Simulation summary

formula	space group	method	result
AlCrSbO6	No. 102	r2SCAN with spin–orbit coupling	magnetic anisotropy constant 0.068 MJ/m³; magnetic anisotropy energy 0.038 meV per magnetic atom
intermetallic Ti5Ta2Pd	No. 42	r²SCAN	nearest neighbours (Ti–Ti) 2.68 Å; nearest neighbours (Ti–Ta) 2.74 Å; nearest neighbours (Ti–Pd) 2.78 Å
intermetallic Y2MgCo9	No. 160	r²SCAN	magnetic moment 1.14 μB/atom
Li2Ca3PuO6	C2/m	r²SCAN	electron effective mass 22.00 m_e
Ge(PO4)(OH)	P21/c	r2SCAN shifted to the HSE06 gap	refractive index at 589 nm (at 12° from c) 1.69; refractive index at 589 nm (at 18° from a) 1.70; refractive index at 589 nm (along b) 1.72
wurtzite-derived Zn2PN3	-	r²SCAN	elastic constant (C44) 107 GPa; elastic constant (C55) 91.3 GPa; elastic constant (C66) 95.4 GPa
Ca2Br3Cl	C2/m	r2SCAN with spin–orbit coupling	valence spin splitting 0.00 meV; valence spin splitting coefficient α 0.00 eV Å; conduction spin splitting 0.00 meV; conduction spin splitting coefficient α 0.00 eV Å
potassium sodium plutonium fluoride (K2NaPuF6)	No. 14	r2SCAN+U	energy above hull 50 meV/atom; density 4.42 g/cm³
LaVO2(IO3)4·H2O	P21	r²SCAN	formation energy -1.14 eV/atom
intermetallic Ba2MgIn2Bi4	No. 12	r2SCAN+rVV10	field gradient Vzz (Ba) 1.57 ×10²¹ V/m²; field gradient's asymmetry (Ba) 0.69; quadrupole coupling size (Ba) 8.99 MHz; highest NQR line (Ba) 4.84 MHz; field gradient Vzz (Mg) 0.51 ×10²¹ V/m²; field gradient's asymmetry (Mg) 0.59
francium rubidium bromide (Fr2RbBr3)	No. 164	r2SCAN+rVV10	mean Bader basin volume (Fr) 46.0 Å³; mean Bader basin volume (Rb) 30.3 Å³; mean Bader basin volume (Br) 48.6 Å³
potassium lithium vanadium oxide (KLi2VO4)	No. 121	HSE06	calculated least direct gap 5.51 eV; calculated band gap with spin-orbit coupling 5.49 eV